DFT results

Compound & Case & Theory & Remark & ²⁷Al isotropic hyperfine coupling constant [MHz] & ²⁷Al dipolar hyperfine coupling b (A$_∥$ = a$_{iso}$ + 2b) [MHz] \\
\hline
2H-AlN & palladium replacing aluminum (Pd$_{\mathrm{Al}}$), charge 0, spin 3/2, about C3v symmetry, nucleus: Al with 4 N at 1.89 to 1.91 Å, 4.98 Å from the atom with the most spin & HSE06 & the isotropic part lacks core polarization & 1.61 & 0.37 \\